Simulation summary

compound	space group	system	method	remark	result
HCHO on Mo(110) precovered with 1.7 ethylbenzene molecules per nm²	-	1.75 nm² cell, PhEt: ethylbenzene	optB88-vdW//rev-vdW-DF2	the same calculation in rev-vdW-DF2 missed its lab check on clean surfaces; the search may have missed a lower arrangement of the layer	adsorption energy, with more negative values meaning stronger binding -2.33 eV
amorphous oxide of Ga and Zn in the atomic ratio 1:2	-	Zn atom (bonded to 4 O; 3.75 Å from the defect) at an O vacancy holding one H (charge +1; as H on metal; the missing O was bonded to 1 Ga and 2 Zn; nearest metals Ga at 1.7 Å, Zn at 1.9 Å, Zn at 3.3 Å, Zn at 3.3 Å and Ga at 3.3 Å)	r2SCAN	not checked against measurements; a learned potential made the glass; without the cell's charged background, about 0.2 eV higher per unit of positive charge; with the core hole its sign may differ	Zn 1s XPS binding energy shift (initial-state approximation) referenced to the mean of all Zn sites in the defect-free film 0.11 eV; initial-state ΔBE(Zn 1s) vs. the same atom without the defect 0.03 eV
fluorinated wurtzite ZnO(10-10) with 11.9 F/nm²	-	ligand transfer F* + AlF(CH3)2 → CH3* + AlF2(CH3), which hands CH3 to a top Zn atom (originally bonded to 4 F and 1 O), in-plane supercell area: 1.34 nm2	ωB97M-V//r²SCAN+rVV10	not checked against measurements; the surface is metastable, as it has a lower form	energy of the separated products relative to the separated reactants, in the most stable surface configuration found -0.52 eV
tetragonal BaTiO₃	P4mm	Se substituting for O, Wyckoff 1b site with 2 Ti neighbours, mean distance 2.05 Å, under the most favourable growth conditions, Δμ_Se = -0.09 eV and Δμ_O = -2.22 eV relative to the elemental phases	r²SCAN with HSE06 band edges	the perfect host is probably unstable at 0 K; not checked against measurements	formation energy E_f of the defect with charge +4 for a Fermi level at the top of the valence band -1.41 eV; formation energy E_f of the defect with charge +3 for a Fermi level at the top of the valence band -0.01 eV; formation energy E_f of the defect with charge +2 for a Fermi level at the top of the valence band 0.90 eV; formation energy E_f of the defect with charge +1 for a Fermi level at the top of the valence band 2.41 eV; formation energy E_f of the defect with charge 0 for a Fermi level at the top of the valence band 3.65 eV; defect formation energy with EF halfway between the VBM and CBM 3.65 eV